When a (110)-oriented slab of Ag2RhSr4 (thickness t ≈ 13 Å (ordered-cell indices), Ca substitution at the outermost Sr sites) is calculated with DFT-PBEsol, the mean NN distance is 2.846 Å, the thickness excluding van der Waals radii is 11.55 Å and the nearest-neighbour distance from a substitution site to the rest of the slab is 2.620 Å.